Simulation summary

Compound & Space group & Theory & Remark & Result \\
\hline
vertical MoS₂/SnS heterostructure of monolayers & - & HSE06 with r2SCAN's spin-orbit shift & - & calculated energy gap of SnS 2.13 eV; calculated energy gap of MoS₂ 2.07 eV \\
Na(100) [Im3̄m]/PtO₂(110) [Pnnm] stack & - & r2SCAN+rVV10 with HSE06 band edges & this method failed a lab check: a barrier's change between two metals on one substrate & barrier height ΦBn 1.04 eV; barrier height ΦBp 1.07 eV \\
O7 Si2 Sr1 Ti1 & Cmcm & DFT-r2SCAN & - & heat of formation -3.22 eV per atom \\
Y₂SiO₅(201̄) [C2/c] on top of Y₂GeO₅(201̄) [C2/c] & - & r2SCAN+rVV10 & - & work of separation 2.44 J/m²; minimum interfacial distance 2.19 Å; interface dipole -0.247 eV \\